Calculated properties

zinc beryllium sulfide Zn$_4$BeS$_5$ [#82], temperature: 300
functional: DFT-r2SCAN
lattice thermal conductivity in its best direction at 300 K by the Boltzmann equation in r2SCAN: 18.28 W/(m K)
mean lattice thermal conductivity with one isotope of each element at 300 K by the Boltzmann equation in r2SCAN: 18.87 W/(m K)
share of the heat-carrying phonons' scattering that is by four-phonon collisions at 300 K by the Boltzmann equation in r2SCAN: 8.7 %
free path beyond which half of the heat is carried at 300 K by the Boltzmann equation in r2SCAN: 338.0 nm
lattice thermal conductivity along a at 300 K by the Boltzmann equation in r2SCAN: 18.28 W/(m K)
lattice thermal conductivity along b at 300 K by the Boltzmann equation in r2SCAN: 18.28 W/(m K)

Ti(CO$_3$)$_2$ (titanium(IV) carbonate) [#205], temperature: 300, grain: 20
functional: DFT-r2SCAN
lattice thermal conductivity in its best direction at 300 K by the Boltzmann equation in r2SCAN: 1.27 W/(m K)
mean lattice thermal conductivity with one isotope of each element at 300 K by the Boltzmann equation in r2SCAN: 1.27 W/(m K)
share of the heat-carrying phonons' scattering that is by four-phonon collisions at 300 K by the Boltzmann equation in r2SCAN: 37.0 %
free path beyond which half of the heat is carried at 300 K by the Boltzmann equation in r2SCAN: 1.9 nm
lattice thermal conductivity along a at 300 K by the Boltzmann equation in r2SCAN: 1.27 W/(m K)
lattice thermal conductivity along b at 300 K by the Boltzmann equation in r2SCAN: 1.27 W/(m K)

rhombohedral perovskite BiAlO$_3$
functional: DFT-r2SCAN
lattice thermal conductivity in its best direction at 300 K by the Boltzmann equation in r2SCAN: 4.80 W/(m K)

AgInTeSe [#9], temperature: 300
functional: r²SCAN+rVV10
lattice thermal conductivity in its best direction at 300 K by the Boltzmann equation in r2SCAN: 1.04 W/(m K)
mean lattice thermal conductivity with one isotope of each element at 300 K by the Boltzmann equation in r2SCAN: 0.93 W/(m K)
share of the heat-carrying phonons' scattering that is by four-phonon collisions at 300 K by the Boltzmann equation in r2SCAN: 34.8 %
free path beyond which half of the heat is carried at 300 K by the Boltzmann equation in r2SCAN: 29.7 nm
lattice thermal conductivity along a at 300 K by the Boltzmann equation in r2SCAN: 0.91 W/(m K)
lattice thermal conductivity along b at 300 K by the Boltzmann equation in r2SCAN: 0.87 W/(m K)

AgGaTeSe [I212121]
functional: DFT-r2SCAN
lattice thermal conductivity in its best direction at 300 K by the Boltzmann equation in r2SCAN: 0.76 W/(m K)

Mg$_2$Si$_2$AsP$_3$ [#5]
functional: DFT-r2SCAN
lattice thermal conductivity in its best direction at 300 K by the Boltzmann equation in r2SCAN: 22.28 W/(m K)

Sc2SiS [I41/amd], temperature: 300, grain: 20
functional: r²SCAN+rVV10
remark: without scattering by electrons; metallic, and in good metals electrons carry most of the heat; the lattice part leaves out scattering by electrons, so may be too high
lattice thermal conductivity in its best direction at 300 K by the Boltzmann equation in r2SCAN: 33.50 W/(m K)
mean lattice thermal conductivity with one isotope of each element at 300 K by the Boltzmann equation in r2SCAN: 30.19 W/(m K)
lattice thermal conductivity along a at 300 K by the Boltzmann equation in r2SCAN: 33.50 W/(m K)
lattice thermal conductivity along b at 300 K by the Boltzmann equation in r2SCAN: 33.50 W/(m K)
lattice thermal conductivity along c at 300 K by the Boltzmann equation in r2SCAN: 22.91 W/(m K)

NaBiGeTe$_3$ [#156]
functional: r²SCAN+rVV10
lattice thermal conductivity in its best direction at 300 K by the Boltzmann equation in r2SCAN: 1.00 W/(m K)

cadmium zinc selenide CdZn$_2$Se$_3$ [#44], temperature: 300
functional: r²SCAN+rVV10
lattice thermal conductivity in its best direction at 300 K by the Boltzmann equation in r2SCAN: 8.00 W/(m K)
mean lattice thermal conductivity with one isotope of each element at 300 K by the Boltzmann equation in r2SCAN: 7.39 W/(m K)
share of the heat-carrying phonons' scattering that is by four-phonon collisions at 300 K by the Boltzmann equation in r2SCAN: 17.8 %
free path beyond which half of the heat is carried at 300 K by the Boltzmann equation in r2SCAN: 137.1 nm
lattice thermal conductivity along a at 300 K by the Boltzmann equation in r2SCAN: 8.00 W/(m K)
lattice thermal conductivity along b at 300 K by the Boltzmann equation in r2SCAN: 6.78 W/(m K)

zinc-blende gallium antimonide
functional: r²SCAN+rVV10
lattice thermal conductivity in its best direction at 300 K by the Boltzmann equation in r2SCAN: 37.93 W/(m K)

K4CdAs2 [R-3m]
functional: r²SCAN+rVV10
lattice thermal conductivity in its best direction at 300 K by the Boltzmann equation in r2SCAN: 1.30 W/(m K)

magnesium cadmium zinc oxide Mg$_{14}$CdZnO$_{16}$ [#123]
functional: DFT-r2SCAN
lattice thermal conductivity in its best direction at 300 K by the Boltzmann equation in r2SCAN: 15.94 W/(m K)

indium aluminum nitride In$_3$AlN$_4$ [#31], temperature: 300
functional: DFT-r2SCAN
lattice thermal conductivity in its best direction at 300 K by the Boltzmann equation in r2SCAN: 55.06 W/(m K)
mean lattice thermal conductivity with one isotope of each element at 300 K by the Boltzmann equation in r2SCAN: 50.16 W/(m K)
share of the heat-carrying phonons' scattering that is by four-phonon collisions at 300 K by the Boltzmann equation in r2SCAN: 5.2 %
free path beyond which half of the heat is carried at 300 K by the Boltzmann equation in r2SCAN: 378.5 nm
lattice thermal conductivity along a at 300 K by the Boltzmann equation in r2SCAN: 50.02 W/(m K)
lattice thermal conductivity along b at 300 K by the Boltzmann equation in r2SCAN: 44.16 W/(m K)

copper mercury gallium selenide CuHg$_2$GaSe$_4$ [#82], temperature: 300
functional: r²SCAN+rVV10
remark: without scattering by electrons
lattice thermal conductivity in its best direction at 300 K by the Boltzmann equation in r2SCAN: 0.80 W/(m K)
mean lattice thermal conductivity with one isotope of each element at 300 K by the Boltzmann equation in r2SCAN: 0.77 W/(m K)
lattice thermal conductivity along a at 300 K by the Boltzmann equation in r2SCAN: 0.75 W/(m K)
lattice thermal conductivity along b at 300 K by the Boltzmann equation in r2SCAN: 0.75 W/(m K)
lattice thermal conductivity along c at 300 K by the Boltzmann equation in r2SCAN: 0.80 W/(m K)

Mg$_6$Se$_5$S [#12]
functional: DFT-r2SCAN
lattice thermal conductivity in its best direction at 300 K by the Boltzmann equation in r2SCAN: 5.71 W/(m K)

TiGe$_2$O$_6$ [#15]
functional: DFT-r2SCAN
lattice thermal conductivity in its best direction at 300 K by the Boltzmann equation in r2SCAN: 4.86 W/(m K)

orthorhombic indium monosulfide [#58]
functional: r²SCAN+rVV10
lattice thermal conductivity in its best direction at 300 K by the Boltzmann equation in r2SCAN: 8.44 W/(m K)

chalcopyrite magnesium silicon arsenide [#122]
functional: r²SCAN+rVV10
lattice thermal conductivity in its best direction at 300 K by the Boltzmann equation in r2SCAN: 19.88 W/(m K)

Cu$_2$SiS$_3$ [#36], temperature: 300, grain: 30
functional: r²SCAN+rVV10
lattice thermal conductivity in its best direction at 300 K by the Boltzmann equation in r2SCAN: 6.93 W/(m K)
mean lattice thermal conductivity with one isotope of each element at 300 K by the Boltzmann equation in r2SCAN: 6.52 W/(m K)
share of the heat-carrying phonons' scattering that is by four-phonon collisions at 300 K by the Boltzmann equation in r2SCAN: 14.0 %
free path beyond which half of the heat is carried at 300 K by the Boltzmann equation in r2SCAN: 198.4 nm
lattice thermal conductivity along a at 300 K by the Boltzmann equation in r2SCAN: 6.25 W/(m K)
lattice thermal conductivity along b at 300 K by the Boltzmann equation in r2SCAN: 6.28 W/(m K)
measured: thermal conductivity = 2.3 W/(m K) (high-temperature allotrope, polycrystal, 298 K)

kesterite-type Cu$_2$ZnSiTe$_4$, temperature: 300
functional: DFT-r2SCAN
lattice thermal conductivity in its best direction at 300 K by the Boltzmann equation in r2SCAN: 7.87 W/(m K)
mean lattice thermal conductivity with one isotope of each element at 300 K by the Boltzmann equation in r2SCAN: 8.00 W/(m K)
share of the heat-carrying phonons' scattering that is by four-phonon collisions at 300 K by the Boltzmann equation in r2SCAN: 13.4 %
free path beyond which half of the heat is carried at 300 K by the Boltzmann equation in r2SCAN: 128.6 nm
lattice thermal conductivity along a at 300 K by the Boltzmann equation in r2SCAN: 7.87 W/(m K)
lattice thermal conductivity along b at 300 K by the Boltzmann equation in r2SCAN: 7.87 W/(m K)

gallium aluminum antimonide GaAlSb$_2$ [#160]
functional: DFT-r2SCAN
lattice thermal conductivity in its best direction at 300 K by the Boltzmann equation in r2SCAN: 42.00 W/(m K)

Ag$_2$MgGeO$_4$ [#7], temperature: 300
functional: DFT-r2SCAN
lattice thermal conductivity in its best direction at 300 K by the Boltzmann equation in r2SCAN: 0.88 W/(m K)
mean lattice thermal conductivity with one isotope of each element at 300 K by the Boltzmann equation in r2SCAN: 0.78 W/(m K)
share of the heat-carrying phonons' scattering that is by four-phonon collisions at 300 K by the Boltzmann equation in r2SCAN: 30.0 %
free path beyond which half of the heat is carried at 300 K by the Boltzmann equation in r2SCAN: 1.3 nm
lattice thermal conductivity along a at 300 K by the Boltzmann equation in r2SCAN: 0.86 W/(m K)
lattice thermal conductivity along b at 300 K by the Boltzmann equation in r2SCAN: 0.65 W/(m K)

calcium copper oxide CaCu$_2$O$_4$ [#88]
functional: r²SCAN+rVV10
lattice thermal conductivity in its best direction at 300 K by the Boltzmann equation in r2SCAN: 22.09 W/(m K)

InB$_3$O$_6$ [#72], temperature: 300
functional: DFT-r2SCAN
lattice thermal conductivity in its best direction at 300 K by the Boltzmann equation in r2SCAN: 6.32 W/(m K)
mean lattice thermal conductivity with one isotope of each element at 300 K by the Boltzmann equation in r2SCAN: 4.34 W/(m K)
share of the heat-carrying phonons' scattering that is by four-phonon collisions at 300 K by the Boltzmann equation in r2SCAN: 10.0 %
free path beyond which half of the heat is carried at 300 K by the Boltzmann equation in r2SCAN: 5.6 nm
lattice thermal conductivity along a at 300 K by the Boltzmann equation in r2SCAN: 3.06 W/(m K)
lattice thermal conductivity along b at 300 K by the Boltzmann equation in r2SCAN: 3.36 W/(m K)

cadmium beryllium telluride CdBeTe$_2$ [#33]
functional: r²SCAN+rVV10
lattice thermal conductivity in its best direction at 300 K by the Boltzmann equation in r2SCAN: 6.11 W/(m K)
rise in the lattice thermal conductivity in r2SCAN with dispersion forces at 300 K with one isotope of each element: 2.2 %

indium gallium phosphide In$_7$GaP$_8$ [#216]
functional: r²SCAN+rVV10
lattice thermal conductivity in its best direction at 300 K by the Boltzmann equation in r2SCAN: 42.55 W/(m K)

Zn2PI [I-42d]
functional: DFT-r2SCAN
lattice thermal conductivity in its best direction at 300 K by the Boltzmann equation in r2SCAN: 1.15 W/(m K)

ZnGaPS [#160], temperature: 300, grain: 20
functional: r²SCAN+rVV10
lattice thermal conductivity in its best direction at 300 K by the Boltzmann equation in r2SCAN: 36.00 W/(m K)
mean lattice thermal conductivity with one isotope of each element at 300 K by the Boltzmann equation in r2SCAN: 36.02 W/(m K)
share of the heat-carrying phonons' scattering that is by four-phonon collisions at 300 K by the Boltzmann equation in r2SCAN: 11.6 %
free path beyond which half of the heat is carried at 300 K by the Boltzmann equation in r2SCAN: 463.0 nm
lattice thermal conductivity along a at 300 K by the Boltzmann equation in r2SCAN: 33.45 W/(m K)
lattice thermal conductivity along b at 300 K by the Boltzmann equation in r2SCAN: 33.45 W/(m K)

zinc beryllium telluride Zn$_3$BeTe$_4$ [#121], temperature: 300
functional: r²SCAN+rVV10
lattice thermal conductivity in its best direction at 300 K by the Boltzmann equation in r2SCAN: 16.18 W/(m K)
mean lattice thermal conductivity with one isotope of each element at 300 K by the Boltzmann equation in r2SCAN: 16.52 W/(m K)
share of the heat-carrying phonons' scattering that is by four-phonon collisions at 300 K by the Boltzmann equation in r2SCAN: 14.0 %
free path beyond which half of the heat is carried at 300 K by the Boltzmann equation in r2SCAN: 342.2 nm
lattice thermal conductivity along a at 300 K by the Boltzmann equation in r2SCAN: 16.18 W/(m K)
lattice thermal conductivity along b at 300 K by the Boltzmann equation in r2SCAN: 16.18 W/(m K)

SrCa2O3 [P-3m1]
functional: DFT-r2SCAN
lattice thermal conductivity in its best direction at 300 K by the Boltzmann equation in r2SCAN: 9.52 W/(m K)

Zn2SnGeAs4 [I-4]
functional: DFT-r2SCAN
lattice thermal conductivity in its best direction at 300 K by the Boltzmann equation in r2SCAN: 16.18 W/(m K)

BaSrLaBiO6 [P-1]
functional: r²SCAN+rVV10
lattice thermal conductivity in its best direction at 300 K by the Boltzmann equation in r2SCAN: 1.69 W/(m K)